DFT results

C54 titanium disilicide
functional: mBEEF
density of states N(E) averaged over approximately E_F ± 0.2 eV: 0.348 states/eV per atom

VPd5Zn (P4/mmm, tetragonal)
functional: SG4
density of states N(E) averaged over approximately E_F ± 0.2 eV: 0.459 states/eV per atom

MgLaNi2As2 (P-3m1)
functional: r2SCAN
density of states N(E) averaged over approximately E_F ± 0.2 eV: 0.492 states/eV per atom

Ba2SrSiCl2 (Immm, orthorhombic)
functional: LDA
density of states N(E) averaged over approximately E_F ± 0.2 eV: 0.331 states/eV per atom